Computed values

With r2SCANh+SOC, we obtain for monoclinic Al2B4As3PSb2 [Cm] (-1.5% uniaxial strain along [010]) a calculated smallest direct gap of 1.185 eV. With DFT-HSE06, we obtain for triclinic C14H18Br2At2N2 [P-1] (-0.75% uniaxial strain along [100]) a calculated smallest direct gap of 3.555 eV.